compound  symmetry  system  method  Co–Si distance for the 3 nearest Si atoms among the neighbors of Co and of its initial site [angstrom]  Co–Si bond-stretching force constant k (3 closest Si among the neighbours of Co and of its original site) [eV/Å²]  shortest Co–C distance among the neighbors of Co and of its initial site [angstrom]  stretching constant k(Co–C) for the nearest C among atoms neighboring Co or its starting site [eV/Å²]  length of each of the 2nd through 3rd shortest Co–C contacts, counting neighbors of Co and of its unrelaxed position [angstrom]  k$_{stretch}$(Co–C) for the 2nd–3rd nearest C neighbouring Co or its starting site [eV/Å²]
4H-SiC  P63mc  Co on C's site, 4H polytype, quasi-cubic (k) C site, charge +1, Co relaxed off the site, like an interstitial beside a vacancy  DFT-r2SCAN  2.07  13.6  2.20  3.0  2.21  2.7